compound	symmetry	case	theory	remark	result
B2Al2P3As	Amm2	-	revPBE+D3(BJ)	-	direction-averaged hole mass mh (harmonic mean) 0.292 m_e
ScCoSn	Pnma	-	DFT (PBE)	-	net magnetic moment μ 0.00 μB per atom
NiAs-type molybdenum mononitride	-	-4.5% uniaxial strain along [1-100]	DFT (PBE)	-	lowest optical phonon frequency at Γ (imaginary shown as negative) 138.1 1/cm
B2 TaRu	Pm-3m	-	DFT (PBEsol)	-	enthalpy of formation -0.26 eV/atom
ordered Sn0.6Si0.4	Cm	-	WC	doubtful: it includes the strain energy of another functional's geometry	enthalpy of formation 0.10 eV/atom
Co4InBi	P-6m2	at 12 GPa	vdW-DF-cx	-	net magnetic moment μ 0.40 μB per atom
high quartz (silica)	-	-1.2% biaxial strain in the (10-10) plane	non-SCC DFTB (tight binding)	-	E_strained − E_unstrained 2.538 meV/atom; ⟨σ∥⟩ (tension positive) -2.614 GPa
Ga2Te2ClI	-	sheet, +3% biaxial strain in its plane	DFT (PBEsol)	doubtful	me* 0.23 m_e
AlBCO	-	nanosheet	HSE06 hybrid DFT	-	calculated band gap Eg 2.43 eV
ordered ReS0.5Se1.5	P3m1	-	PBE+rVV10L	-	average DOS within approximately ±0.2 eV of the Fermi level 0.717 states/eV per atom
ScCo3C	Pm-3m	-	DFT (PBE)	doubtful	average DOS within approximately ±0.2 eV of the Fermi level 0.369 states/eV per atom
Ru4Ge3Si	R3	-1% biaxial strain in the (0001) plane	HSE06@PBE	doubtful: the k-points may have missed a band edge, or a crossing of bands	calculated band gap Eg 0.25 eV